Q: What does rVV10 give for tetragonal carbon diselenide in P4$_2$/mnm (optimized at 4 GPa from an initial P42/mnm cell)?
A: The volume is 23 Å³/atom.